First-principles data

According to optB88-vdW//rev-vdW-DF2, COH(a) → OH(a) + C(a) on the rhodium (100) surface (remark: not checked against measurements) has a reaction energy relative to isolated adsorbed species, without coadsorbate interactions of -0.42 eV. At the r²SCAN+rVV10 level, the etch step (*Ge)GeCl3 → *GeCl + GeCl2(g) (GeCl2 leaving) on (111) surface of germanium with every outermost atom terminated by a single hydrogen atom (in-plane cell area of 1.25 nm²) (remark: this method missed its lab check on desorption) shows a rxn energy (to sep. products) of 1.13 eV and an E_des of the gaseous product of 0.53 eV.